Simulation summary

PET-MAD-S 1.6 (machine-learned potential) run on ScInAlN3 [P3m1], (11-20) surface, 4.7 Å film finished: surface energy = 2.6 J/m²
rev-vdW-DF2 run on LaY [R3m], (11-20) surface, 5.5 Å film (remark: doubtful: it includes the strain energy of another functional's geometry) finished: surface energy = 1.1 J/m²